First-principles data

With HSE06 hybrid DFT, we obtain for H_i at the SiO2/GaN interface for both polarities of GaN (1.6 Å into the amorphous SiO2 from interface 1, the Ga face, (0001), of GaN against SiO2, bonded to 1 O at charge +1, bonded to 1 Ga at charge -1) (remark: one site in one model; a metastable level; the H stays a proton, with its electrons on the stack's own atoms; this method missed its lab check) a 0/-1 CTL referenced to the VBM of amorphous SiO2 of 2.96 eV and a (0/-1) charge transition level below the CBM of amorphous SiO2 of 4.51 eV.